Simulation summary

hexagonal TiCoAl [P6_3/mmc]
functional: r2SCAN
average volume per atom: 14 Å3/atom

Zr6Zn23B [Fm-3m]
functional: r2SCAN
Vzz(Zr): -0.84 ×10²¹ V/m²
EFG asymmetry (Zr): 0.00
unsigned quadrupole coupling constant (QCC) of Zr: 3.59 MHz
highest-frequency Zr NQR line: 1.08 MHz
Vzz(B): 0.00 ×10²¹ V/m²

monoclinic Fe2VCl8 [C2/m]
functional: r2SCAN+U+rVV10
hole effective mass along the c axis: 2.5 m0
mh* along b: 30 m0

monoclinic K2PbCd2Te4 [C2/m]
functional: r2SCAN+rVV10 shifted to the HSE06 gap
calculated absorption onset relative to the band gap: 0.62 eV
energy at which direct absorption first reaches 10 per micrometre: 2.80 eV
589 nm absorption coefficient due to k-conserving transitions: 0.10 per μm
ideal PCE at 0.5 μm absorber thickness (direct transitions only): 11.7 %

orthorhombic Sc2Pt6Al15 [Cmcm]
functional: r2SCAN
heat of formation: -1.0 eV per atom

orthorhombic Y(SeO3)Br [Pnma]
functional: r2SCAN
n-type DOS effective mass: 13 m0
CB effective density of states at 300 K: 1.2e+21 cm⁻³
energy separation to the next conduction band: 0.00 eV
hole eff. mass: 5.1 m0
density of states effective mass of holes: 10 m0
effective valence band density of states (300 K): 8.2e+20 cm⁻³

monoclinic NiScF5 [C2/c]
functional: r2SCAN+U shifted to the HSE06 gap
energy at which direct absorption first reaches 1 per micrometre: 6.72 eV
calculated absorption onset relative to the band gap: 0.41 eV
energy at which direct absorption first reaches 10 per micrometre: 7.17 eV
589 nm absorption coefficient due to k-conserving transitions: 0.00 per μm
ideal PCE at 0.5 μm absorber thickness (direct transitions only): 0.0 %

orthorhombic Ba6Sr3Ir [Cmcm]
functional: r2SCAN
average volume of barium atoms by Bader partitioning: 52.9 Å^3
average volume of strontium atoms by Bader partitioning: 68.7 Å^3
average volume of iridium atoms by Bader partitioning: 49.8 Å^3

trigonal RbScPuBr6 [P-31c]
functional: r2SCAN+U
Sc atomic magnetic moment μ(Sc): 0.26 μB
Pu atomic magnetic moment μ(Pu): 5.32 μB

tetragonal Mo5GeB2 [I4/mcm]
functional: r2SCAN
position of the reflectivity dip: 410 nm
R at the reflectance dip: 45 %

Ba2Mg6In [C2/m]
functional: r2SCAN
Vzz(Ba): -3.57 ×10²¹ V/m²
EFG asymmetry (Ba): 0.93
unsigned quadrupole coupling constant (QCC) of Ba: 20.4 MHz
highest-frequency Ba NQR line: 11.6 MHz
Vzz(In): -8.65 ×10²¹ V/m²
EFG asymmetry (In): 0.56

monoclinic Rb2SrNpO4 [P2/m]
functional: r2SCAN
conduction-band effective mass: 15.00 m0

orthorhombic SrAg10In2 [Fmmm]
functional: r2SCAN
average volume of strontium atoms by Bader partitioning: 19.7 Å^3
average volume of silver atoms by Bader partitioning: 20.2 Å^3
average volume of indium atoms by Bader partitioning: 20.1 Å^3

monoclinic TlAlBr4 [P2/c]
functional: r2SCAN+rVV10
heat of formation: -1.2 eV per atom

monoclinic Ca2InRhO6 [P2_1/c]
functional: r2SCAN
elastic constant C44: 76.9 GPa
elastic constant C55: 59.2 GPa
elastic constant C66: 76.0 GPa
elastic constant C15: -6.1 GPa
elastic constant C25: 5.4 GPa
elastic constant C35: -3.4 GPa

VNi5 [Cmmm]
functional: r2SCAN
net spin moment: 0.1 Bohr magnetons per atom